According to r²SCAN+rVV10, polar orthorhombic (Pca21) HfO2 with Ca on 3.12% of the cation sites and compensating vacancies on 1.56% of the O sites (stress-free, one quasi-random Hf31CaO63 cell, single domain, axis 1 the long one and 3 along the polarization as counted from fluorite) (remark: not checked against measurements) has an elastic constant C44 of 93 GPa, an elastic constant C55 of 90 GPa and an elastic constant C66 of 128 GPa. According to DFT-LDA, polar orthorhombic (Pca21) HfO2 ((011) film at +2% biaxial strain, single domain, axis 1 the long one and 3 along the polarization as counted from fluorite) (remark: not checked against measurements) has an elastic constant C44 of 93 GPa, an elastic constant C55 of 86 GPa and an elastic constant C66 of 131 GPa. At the r2SCAN meta-GGA level, polar orthorhombic (Pca21) ZrO2 ((001) film at -2% biaxial strain, single domain, axis 1 the long one and 3 along the polarization as counted from fluorite) (remark: not checked against measurements) shows an elastic constant C44 of 90 GPa, an elastic constant C55 of 98 GPa and an elastic constant C66 of 143 GPa. At the DFT-LDA level, HfO$_{2}$:Ti (Pca2₁, Ti on 6.25% of cation sites) (stress-free, one Hf$_{30}$Ti$_{2}$O$_{64}$ SQS, monodomain, 1 = long axis, 3 = polarization direction with fluorite as the nonpolar reference) (remark: not checked against measurements) shows an elastic constant C44 of 94 GPa, an elastic constant C55 of 98 GPa and an elastic constant C66 of 142 GPa. According to DFT (PBEsol), orthorhombic Pca2_1 HfO$_{2}$ with Al and Si on 12.5% and 6.25% of the cation sites and compensating V_O on 3.12% of the O sites (stress-free, one Hf$_{26}$Al$_{4}$Si$_{2}$O$_{62}$ SQS, monodomain, 1 = long axis, 3 = polarization direction with fluorite as the nonpolar reference) (remark: not checked against measurements) has an elastic constant C44 of 66 GPa, an elastic constant C55 of 46 GPa and an elastic constant C66 of 82 GPa. According to DFT (PBEsol), Pca2₁ ZrO$_{2}$ with La on 6.25% and Ta on 6.25% of the cation sites ((001) film, 0% biaxial strain, Zr$_{28}$La$_{2}$Ta$_{2}$O$_{64}$ SQS cell, single domain, axis 1 = long axis, axis 3 ∥ P (fluorite reference)) (remark: not checked against measurements) has an elastic constant C44 of 77 GPa, an elastic constant C55 of 75 GPa and an elastic constant C66 of 110 GPa. According to DFT-LDA, vacancy-compensated Sc-doped Pca2₁ HfO$_{2}$, Sc on 6.25% of cation sites and vacancies on 1.56% of O sites ((001) film, -1% biaxial strain, Hf$_{30}$Sc$_{2}$O$_{63}$ SQS cell, single domain, axis 1 = long axis, axis 3 ∥ P (fluorite reference)) (remark: not checked against measurements) has an elastic constant C44 of 90 GPa, an elastic constant C55 of 99 GPa and an elastic constant C66 of 139 GPa. According to DFT-LDA, Hf$_{0.5}$Zr$_{0.5}$O$_{2}$:Ge (Pca2₁, Ge on 6.25% of cation sites) ((111) film, +2% biaxial strain, Hf$_{15}$Zr$_{15}$Ge$_{2}$O$_{64}$ SQS cell, single domain, axis 1 = long axis, axis 3 ∥ P (fluorite reference)) (remark: not checked against measurements) has an elastic constant C44 of 79 GPa, an elastic constant C55 of 47 GPa and an elastic constant C66 of 97 GPa. According to DFT (PBEsol), Hf$_{0.5}$Zr$_{0.5}$O$_{2}$:C (Pca2₁, C on 6.25% of cation sites) (stress-free, one Hf$_{15}$Zr$_{15}$C$_{2}$O$_{64}$ SQS, monodomain, 1 = long axis, 3 = polarization direction with fluorite as the nonpolar reference) (remark: not checked against measurements) has an elastic constant C44 of 73 GPa, an elastic constant C55 of 74 GPa and an elastic constant C66 of 103 GPa. According to r2SCAN meta-GGA, polar o-Hf$_{0.5}$Zr$_{0.5}$O$_{2}$ co-doped with cation-site Y (6.25%) and anion-site F (3.12%) (stress-free, one Hf$_{15}$Zr$_{15}$Y$_{2}$O$_{62}$F$_{2}$ SQS, monodomain, 1 = long axis, 3 = polarization direction with fluorite as the nonpolar reference) (remark: not checked against measurements) has an elastic constant C44 of 88 GPa, an elastic constant C55 of 84 GPa and an elastic constant C66 of 121 GPa. According to HSE06 hybrid DFT, vacancy-compensated Ca-doped Pca2₁ HfO$_{2}$, Ca on 9.38% of cation sites and vacancies on 4.69% of O sites (stress-free, one Hf$_{29}$Ca$_{3}$O$_{61}$ SQS, monodomain, 1 = long axis, 3 = polarization direction with fluorite as the nonpolar reference) (remark: not checked against measurements; the polar phase is strongly distorted; a more distorted form of the stress-free polar phase is lower) has an elastic constant C44 of 60 GPa, an elastic constant C55 of 55 GPa and an elastic constant C66 of 79 GPa. At the DFT (PBEsol) level, vacancy-compensated Ba-doped Pca2₁ HfO$_{2}$, Ba on 3.12% of cation sites and vacancies on 1.56% of O sites ((111) film, +1% biaxial strain, Hf$_{31}$BaO$_{63}$ SQS cell, single domain, axis 1 = long axis, axis 3 ∥ P (fluorite reference)) (remark: not checked against measurements) shows an elastic constant C44 of 85 GPa, an elastic constant C55 of 77 GPa and an elastic constant C66 of 112 GPa. According to DFT (PBEsol), polar orthorhombic (Pca21) ZrO2 with Sc on 6.25% of the cation sites and compensating vacancies on 1.56% of the O sites ((111) film at +2% biaxial strain, one quasi-random Zr30Sc2O63 cell, single domain, axis 1 the long one and 3 along the polarization as counted from fluorite) (remark: not checked against measurements) has an elastic constant C44 of 68 GPa, an elastic constant C55 of 54 GPa and an elastic constant C66 of 89 GPa. According to DFT (PBEsol), Pca2₁ ZrO$_{2}$ with an uncompensated oxygen-vacancy concentration of 3.12% of the O sublattice (epitaxial (001) film, 0% in-plane biaxial strain, Zr$_{32}$O$_{62}$ supercell, single domain, 1 = long axis, 3 = direction of P with fluorite as reference) (remark: not checked against measurements) has an elastic constant C44 of 81 GPa, an elastic constant C55 of 86 GPa and an elastic constant C66 of 122 GPa. At the DFT-LDA level, vacancy-compensated Er-doped Pca2₁ Hf$_{0.5}$Zr$_{0.5}$O$_{2}$, Er on 6.25% of cation sites and vacancies on 1.56% of O sites (stress-free, one Hf$_{15}$Zr$_{15}$Er$_{2}$O$_{63}$ SQS, monodomain, 1 = long axis, 3 = polarization direction with fluorite as the nonpolar reference) (remark: not checked against measurements) shows an elastic constant C44 of 85 GPa, an elastic constant C55 of 86 GPa and an elastic constant C66 of 122 GPa. According to DFT (PBEsol), Pca2₁ ZrO$_{2}$ with Y on 6.25% and Ta on 6.25% of the cation sites ((001) film, +2% biaxial strain, Zr$_{28}$Y$_{2}$Ta$_{2}$O$_{64}$ SQS cell, single domain, axis 1 = long axis, axis 3 ∥ P (fluorite reference)) (remark: not checked against measurements) has an elastic constant C44 of 76 GPa, an elastic constant C55 of 62 GPa and an elastic constant C66 of 93 GPa. According to r2SCAN meta-GGA, orthorhombic Pca2_1 HfO$_{2}$ with Al and Sc on 6.25% and 6.25% of the cation sites and compensating V_O on 3.12% of the O sites (stress-free, one Hf$_{28}$Al$_{2}$Sc$_{2}$O$_{62}$ SQS, monodomain, 1 = long axis, 3 = polarization direction with fluorite as the nonpolar reference) (remark: not checked against measurements) has an elastic constant C44 of 48 GPa, an elastic constant C55 of 34 GPa and an elastic constant C66 of 70 GPa. According to r2SCAN meta-GGA, Pca2₁ ZrO$_{2}$ with Mg on 3.12% and Nb on 6.25% of the cation sites (stress-free, one Zr$_{29}$Nb$_{2}$MgO$_{64}$ SQS, monodomain, 1 = long axis, 3 = polarization direction with fluorite as the nonpolar reference) (remark: not checked against measurements) has an elastic constant C44 of 83 GPa, an elastic constant C55 of 78 GPa and an elastic constant C66 of 115 GPa. According to HSE06 hybrid DFT, Hf$_{0.5}$Zr$_{0.5}$O$_{2}$:Ce (Pca2₁, Ce on 3.12% of cation sites) (stress-free, one Zr$_{16}$Hf$_{15}$CeO$_{64}$ SQS, monodomain, 1 = long axis, 3 = polarization direction with fluorite as the nonpolar reference) (remark: not checked against measurements) has an elastic constant C44 of 93 GPa, an elastic constant C55 of 85 GPa and an elastic constant C66 of 125 GPa. According to DFT (PBEsol), polar orthorhombic (Pca21) Hf0.5Zr0.5O2 with uncompensated vacancies on 3.12% of the O sites ((001) film at 0% biaxial strain, one quasi-random Hf16Zr16O62 cell, single domain, axis 1 the long one and 3 along the polarization as counted from fluorite) (remark: not checked against measurements) has an elastic constant C44 of 86 GPa, an elastic constant C55 of 89 GPa and an elastic constant C66 of 128 GPa. According to r2SCAN meta-GGA, Pca2₁ HfO$_{2}$ with Gd on 6.25% and Nb on 6.25% of the cation sites (stress-free, one Hf$_{28}$Gd$_{2}$Nb$_{2}$O$_{64}$ SQS, monodomain, 1 = long axis, 3 = polarization direction with fluorite as the nonpolar reference) (remark: not checked against measurements) has an elastic constant C44 of 91 GPa, an elastic constant C55 of 86 GPa and an elastic constant C66 of 128 GPa. According to DFT (PBEsol), vacancy-compensated Ca-doped Pca2₁ Hf$_{0.5}$Zr$_{0.5}$O$_{2}$, Ca on 3.12% of cation sites and vacancies on 1.56% of O sites ((001) film, -1% biaxial strain, Zr$_{16}$Hf$_{15}$CaO$_{63}$ SQS cell, single domain, axis 1 = long axis, axis 3 ∥ P (fluorite reference)) (remark: not checked against measurements) has an elastic constant C44 of 83 GPa, an elastic constant C55 of 85 GPa and an elastic constant C66 of 122 GPa. At the HSE06 hybrid DFT level, HfO$_{2}$:Si in the polar orthorhombic phase at 6.25% cation substitution, the dopants filling adjacent (010) cation planes in turn (unstressed Hf$_{30}$Si$_{2}$O$_{64}$ supercell, single-domain, long axis labelled 1, positive 3 along the polarization relative to the fluorite parent phase) (remark: not checked against measurements; the polar phase is strongly distorted; linear only in small strains) shows an elastic constant C44 of 73 GPa, an elastic constant C55 of 30 GPa and an elastic constant C66 of 61 GPa. At the r²SCAN+rVV10 level, vacancy-compensated Y-doped Pca2₁ Hf$_{0.5}$Zr$_{0.5}$O$_{2}$, Y on 6.25% of cation sites and vacancies on 1.56% of O sites ((111) film, +1% biaxial strain, Hf$_{15}$Zr$_{15}$Y$_{2}$O$_{63}$ SQS cell, single domain, axis 1 = long axis, axis 3 ∥ P (fluorite reference)) (remark: not checked against measurements) shows an elastic constant C44 of 84 GPa, an elastic constant C55 of 74 GPa and an elastic constant C66 of 111 GPa.